Calculated properties

We ran r2SCAN + T-matrix and Boltzmann transport on Ga incorporated on the C sublattice in 4H-SiC in P6$_3$mc (4H, 1×10²⁰ cm⁻³ neutral defects on hexagonal carbon sites, each with 1 unpaired electron) (remark: this method missed its lab check; leaves out scattering by the defect's spin or reorientation; rough, as its electronic state depends on the k-points) and found that its lattice thermal conductivity at 300 K (perpendicular to c) is 130 W/(m K) and its lattice thermal conductivity at 300 K (along c) is 129 W/(m K).